DFT results

We ran HSE06 with spin-orbit coupling on InBiTeSe2 (space group P63mc, no. 186) and found that its share of the valence edge's spins on one axis in HSE06 is 50 %, its spin splitting at the valence edge in HSE06 is 113 meV, its Rashba coefficient of the valence edge in HSE06 is 1.70 eV Å, its overall share of the valence edge's spins on one axis in HSE06 is 50 % and its valley splitting of the valence edge in HSE06 is 0.000 meV.